With SCAN0, we obtain for Y2Ag2HfZrS8 in C2/m a theoretical E_gap of 2.48 eV.